Simulation summary

## an O vacancy with added F near the interface of amorphous SiO2 on amorphous InGaZnO4 (model 2), 6.6 Å into the amorphous InGaZnO4 from interface 1
r2SCAN results
remark: one site in one model; a nearby site is lower; a lower state of another sort isn't counted; a lower structure may be missing; not checked against measurements
binding energy (positive if bound) relative to a free F atom (Fermi level at the VBM of amorphous InGaZnO4): 4.84 eV
binding energy (positive if bound) relative to a free F atom (Fermi level at mid-gap of amorphous InGaZnO4): 5.59 eV

## Si dangling bond (backed by three O) with added F near the interface of nitrided SiO2 on Si(001), 5.9 Å into the a-SiO2 from interface 1
HISS results
remark: one site in one model; the site was built around H, so may be tight; a lower structure may be missing; not checked against measurements
binding energy (positive if bound) relative to a free F atom (charge 0 before and after): 6.82 eV
binding energy (positive if bound) relative to a free F atom (Fermi level at the VBM of Si): 6.44 eV
binding energy (positive if bound) relative to a free F atom (Fermi level at mid-gap of Si): 6.82 eV
binding energy (positive if bound) relative to a free F atom (Fermi level at the CBM of Si): 6.82 eV

## regular As-As bond with added F near the interface of Al2O3 on As-terminated In0.5Ga0.5As(001), d = 1.2 Å into In0.5Ga0.5As, interface 1: upper As-term. In0.5Ga0.5As(001)/Al2O3
HISS results
remark: one site in one model; the passivant doesn't stay bonded at the defect; includes a wider rearrangement of the stack; not checked against measurements
binding energy (positive if bound) relative to a free F atom (charge +1 before and after): 4.41 eV
binding energy (positive if bound) relative to a free F atom (charge 0 before and after): 4.95 eV
binding energy (positive if bound) relative to a free F atom (Fermi level at the VBM of In0.5Ga0.5As): 4.88 eV
binding energy (positive if bound) relative to a free F atom (Fermi level at mid-gap of In0.5Ga0.5As): 5.26 eV
binding energy (positive if bound) relative to a free F atom (Fermi level at the CBM of In0.5Ga0.5As): 5.68 eV

## Ga-site Al with added F close to the a-Al2O3/a-InGaZnO4 interface, 2.2 Å into the a-InGaZnO4 from interface 1
HSE06 results
remark: one site in one model; includes a wider rearrangement of the stack; an unsure charge correction; not checked against measurements
binding energy (positive if bound) relative to a free F atom (Fermi level at mid-gap of amorphous InGaZnO4): 2.33 eV

## C dangling bond (backed by three Si, a C adatom over a second-layer C) with added F near the interface of SiO2 on the polar faces of 4H-SiC, d = 0.4 Å into a-SiO2 from interface 1, 4H-SiC(0001) Si face / a-SiO2
r2SCAN results
remark: one site in one model; the site was built around H, so may be tight; a lower structure may be missing; not checked against measurements
binding energy (positive if bound) relative to a free F atom (charge 0 before and after): 4.77 eV
binding energy (positive if bound) relative to a free F atom (Fermi level at the VBM of 4H-SiC): 2.77 eV
binding energy (positive if bound) relative to a free F atom (Fermi level at mid-gap of 4H-SiC): 4.07 eV
binding energy (positive if bound) relative to a free F atom (Fermi level at the CBM of 4H-SiC): 4.77 eV

## V_O with added F near the a-HfO2/a-In2O3 interface, 5.4 Å into the a-HfO2 from interface 1
r2SCAN results
remark: one site in one model; a nearby site is lower; a lower state of another sort isn't counted; a lower structure may be missing; not checked against measurements
binding energy (positive if bound) relative to a free F atom (Fermi level at the VBM of amorphous In2O3): 4.44 eV
binding energy (positive if bound) relative to a free F atom (Fermi level at mid-gap of amorphous In2O3): 5.01 eV
binding energy (positive if bound) relative to a free F atom (Fermi level at the CBM of amorphous In2O3): 5.57 eV